{"formula": "Ba₂Ir₃NiSn₄", "sg": "P4̄m2", "xc": "r²SCAN", "size of the Ni NMR quadrupolar coupling CQ [MHz]": 7.19, "maximum nickel nuclear quadrupole resonance (NQR) frequency [MHz]": 3.59}